At the transition-state theory on r2SCAN+rVV10 level, tetrakis(dimethylamido)hafnium adsorbed on a full inhibitor layer of benzotriazole (bound by benzotriazole + NH2* → C6H4N3* + NH3; 3.4 per nm²), less one molecule per cell, on amorphous Si3N4 with 4.3 NH2 and 4.3 NH per nm² (1.16 nm² cell, gas at 10 Pa) (remark: not checked against measurements; one patch of a glass that a learned potential made; the slab has a lower form; with estimated vibrations) shows a log10(equilibrium coverage) of the molecularly adsorbed species at 250 °C, as a fraction of sites and with reactions neglected of -6.0.

According to transition-state theory on ωB97M-V//r2SCAN+rVV10, (1-ethyl-1,4-cyclohexadiene)(ethylbenzene)ruthenium adsorbed on a full inhibitor layer of acetic acid (bound by AcOH + OH* → C2H3O2* + H2O; 0.7 per nm²) on methylated amorphous SiO2 (a model of SiOCH), with 2.8 Si-CH3 and 1.4 OH per nm² (1.45 nm² cell, gas at 10 Pa) (remark: not checked against measurements; crowded by its periodic images; one patch of a glass that a learned potential made; the slab may have a lower form; with estimated vibrations) has a log10(equilibrium coverage) of the molecularly adsorbed species at 250 °C, as a fraction of sites and with reactions neglected of -7.4.

According to transition-state theory on optB88-vdW//r2SCAN+rVV10, H2O adsorbed on a full inhibitor layer of bis(dimethylamino)dimethylsilane (bound by SiMe2(NMe2)2 → SiC6H17N2* + ½ H2; 1.9 per nm²) on Ru(0001) (clean surface) (A = 1.57 nm², P = 10 Pa) (remark: r2SCAN+rVV10 missed its lab check on layers' densities and losses; the reference surface relaxed to a lower form) has a log10(equilibrium coverage) of the molecularly adsorbed species at 250 °C, as a fraction of sites and with reactions neglected of -7.4.

According to transition-state theory on optB88-vdW//r2SCAN+rVV10, dichlorobis(cyclopentadienyl)hafnium adsorbed on a full inhibitor layer of acetic acid (bound by AcOH → C2H3O2* + ½ H2; 7.4 per nm²) on W(110) (clean surface) (A = 1.48 nm², P = 10 Pa) (remark: not checked against measurements; with estimated vibrations) has a log10(equilibrium coverage) of the molecularly adsorbed species at 250 °C, as a fraction of sites and with reactions neglected of -8.3.

At the transition-state theory on HSE06-D3(BJ)//r2SCAN+rVV10 level, MoO2Cl2 adsorbed on a full inhibitor layer of methanesulfonic acid (bound by MeSO3H + OH* → CH3SO3* + H2O; 3.6 per nm²) on amorphous Al2O3 with 7.2 OH/nm² (A = 1.11 nm², P = 10 Pa) (remark: not checked against measurements; one patch of a glass that a learned potential made; the slab has a lower form; with estimated vibrations) shows a log10(equilibrium coverage) of the molecularly adsorbed species at 400 °C, as a fraction of sites and with reactions neglected of -6.5.

According to transition-state theory on r2SCAN+rVV10, tetrakis(dimethylamido)hafnium adsorbed on a full inhibitor layer of butanethiol (bound by BuSH → C4H9S* + ½ H2; 5.6 per nm²), less one molecule per cell, on pristine (100) surface of TiN (A = 1.78 nm², P = 10 Pa) (remark: not checked against measurements; its electronic state is in doubt; the reference layer relaxed to a lower form; with estimated vibrations) has a log10(equilibrium coverage) of the molecularly adsorbed species at 250 °C, as a fraction of sites and with reactions neglected of -10.0.

At the transition-state theory on HSE06-D3(BJ)//r2SCAN+rVV10 level, methoxo(methyl)bis(methylcyclopentadienyl)hafnium adsorbed on a full inhibitor layer of acetic acid (bound by AcOH + OH* → C2H3O2* + H2O; 6.7 per nm²), less one molecule per cell, on amorphous HfO2 with 6.7 OH/nm² (A = 1.19 nm², P = 10 Pa) (remark: not checked against measurements; one patch of a glass that a learned potential made; with estimated vibrations) shows a log10(equilibrium coverage) of the molecularly adsorbed species at 250 °C, as a fraction of sites and with reactions neglected of -7.7.

At the transition-state theory on optB88-vdW//r2SCAN+rVV10 level, bis(ethylbenzene)molybdenum adsorbed on a full inhibitor layer of (dimethylamino)trimethylsilane (bound by SiMe3(NMe2) → SiC5H14N* + ½ H2; 2.0 per nm²) on Mo(110) (clean surface) (A = 1.54 nm², P = 10 Pa) (remark: not checked against measurements; a structure isn't fully relaxed; with estimated vibrations) shows a log10(equilibrium coverage) of the molecularly adsorbed species at 250 °C, as a fraction of sites and with reactions neglected of -6.3.

At the transition-state theory on HSE06-D3(BJ)//r2SCAN+rVV10 level, bis(ethylcyclopentadienyl)ruthenium adsorbed on a full inhibitor layer of (dimethylamino)trimethylsilane (bound by SiMe3(NMe2) + H* → SiC3H9* + C2H7N; 3.4 per nm²), less one molecule per cell, on amorphous TiO2 with 4.1 OH/nm² (A = 1.46 nm², P = 10 Pa) (remark: not checked against measurements; one patch of a glass that a learned potential made; with estimated vibrations) shows a log10(equilibrium coverage) of the molecularly adsorbed species at 250 °C, as a fraction of sites and with reactions neglected of -5.1.